First-principles data

HISS run on Si dangling bond (backed by two N and one O) with Al in place of the Si near the interface of SiO2 on Si3N4, 0.7 Å into the a-Si3N4 from interface 2 (remark: one site in one model; shallow levels aren't counted; includes a wider rearrangement of the stack) finished: most stable defect charge state with the Fermi energy at the amorphous Si3N4 valence-band edge = 0.00 e, thermodynamically stable charge state for EF at the a-Si3N4 CBM = -1 e